Computed values

With HSE06, we obtain for Bi3GaIn2 (I-4m2, #119) a mean density of states in a window of roughly ±0.2 eV centred on E_F of 0.036 states/eV per atom.
Calculations on GeMoTi (Pmmn, #59) with WC yield a mean density of states in a window of roughly ±0.2 eV centred on E_F of 0.625 states/eV per atom.
With LDA (VWN), we obtain for black P (Cmce) (+3% shear strain between [100] and [001]) a mean density of states in a window of roughly ±0.2 eV centred on E_F of 0.046 states/eV per atom.
With HSE06, we obtain for PdTa2 (P4/nmm, #129) (+0.75% shear deformation between [001] and [100]) a mean density of states in a window of roughly ±0.2 eV centred on E_F of 0.652 states/eV per atom, an energy relative to the unstrained structure of 0.304 meV atom⁻¹ and a τ_shear of 0.750 GPa.
With HSEsol, we obtain for AuPdIn2 (Pm) a mean density of states in a window of roughly ±0.2 eV centred on E_F of 0.294 states/eV per atom.
Calculations on MgPtGa3 (I4mm) with HSE12s yield a mean density of states in a window of roughly ±0.2 eV centred on E_F of 0.262 states/eV per atom.
With LDA, we obtain for silver aluminum telluride (Pmn21, #31) (ε_biax = -0.8% in the (100) plane) a mean density of states in a window of roughly ±0.2 eV centred on E_F of 0.043 states/eV per atom, an energy relative to the unstrained structure of 0.899 meV atom⁻¹ and a ⟨σ_∥⟩ (tension positive) of -0.575 GPa.
Calculations on La2MgZnN (P4/mmm) (at 3 GPa) with HISS yield a mean density of states in a window of roughly ±0.2 eV centred on E_F of 0.529 states/eV per atom.